First-principles data

| Compound | Case | Method | Remark | Shortest Ru-Si distance (adsorbate Ru, surface Si) [Å] | Shortest ruthenium-ruthenium bond from adsorbate to surface [Å] | Shortest F-Si distance (adsorbate F, surface Si) [Å] | Shortest F-Ru distance (adsorbate F, surface Ru) [Å] | Longest Ru-F bond length in the adsorbate [Å] |
|---|---|---|---|---|---|---|---|---|
| RuF5 adsorbed on CsCl-type RuSi(110), Ru/Si termination, I precoverage 4.1 nm⁻² | 0.97 nm² cell | rev-vdW-DF2 | the surface itself rearranges; an adsorbed state may be short-lived; it may split as it lands | 2.41 | 2.89 | 1.76 | 2.13 | 2.07 |